First-principles data

We ran rev-vdW-DF2 on CGePbSi (space group P3m1, no. 156) (at 6 GPa) and found that its average volume per atom is 19 A^3/atom.
We ran PET-OMat-S (machine-learned potential) on CuLiMn₂O₄ (space group P-1, no. 2) and found that its average volume per atom is 12 A^3/atom.
We ran PET-OMat-S (machine-learned potential) on AlCr₄CuS₈ (space group F-43m, no. 216) (ε_biax = +2% in the (111) plane) and found that its average volume per atom is 18 A^3/atom.
When HfO₈Ta₃ (space group C2/m, no. 12) is calculated with r2SCAN meta-GGA, the average volume per atom is 12 A^3/atom.